InAsO₄ in C222₁; DFT (LDA); volume: 13.6 A^3/atom
AlPt₇ in Fm3̄m; PET-OMAD-S (machine-learned potential); volume: 14.8 A^3/atom